{"compound": "monoclinic AlNbO4", "space_group": "C2/m", "method": "a calculation of effective masses (r²SCAN on HSE06's structure, without spin-orbit coupling)", "remark": "or more", "effective electron mass mn* in the direction of largest mass [m_e]": 50}
{"compound": "O3 Rh1 Y1", "space_group": "Pnma", "method": "r²SCAN", "remark": "or more", "effective electron mass mn* in the direction of largest mass [m_e]": 50}